TiN, C_{N} defect, on 1 of 16 sublattice sites by GGA-PBEsol => lattice constant a 4.209 Å, mean distance from the doped site to its 6 nearest neighbours 2.090 Å, change in volume per atom 0.371 %
hexagonal GaTe in P63/mmc, sheet, 3 layers by r2SCAN+D3(BJ) => mean distance to the nearest neighbour 2.545 Å, height between the outermost atoms 22.01 Å, mean spacing of the layers 8.530 Å
Al3Ag in Pm-3m, (111) surface, 7.0 Å film by GGA-PBEsol => surface energy 0.75 J/m²
PdNiGeSi(010) in Pmn21, t_film = 11.5 Å by SevenNet-l3i5 (machine-learned potential) => surface energy 0.99 J/m²
GaAs(110), t_film = 10.2 Å by PBE+D3(BJ) => ionization energy 4.92 eV; vs observed: ionisation energy 5.5 eV (zinc blende, single crystal, (110) face, cleaved in UHV)
gamma-TiAl in P4/mmm, (110) surface, 8.0 Å film by GGA-PBE => work function 4.05 eV
AgAu in P4/mmm by EAM (force field) => shear modulus (Hill average) 34.50 GPa, Young's modulus (Hill average) 95.48 GPa, energy of mixing from Ag and Au in the Fm-3m structure 1.003 meV/atom
Pt3CuAl4 in R3, In_{Al} defect (next to 1 Cu and 6 Pt), on 1 of 16 sublattice sites by GGA-PBE (remark: doubtful: it includes the strain energy of another functional's geometry) => substitution energy 1.69 eV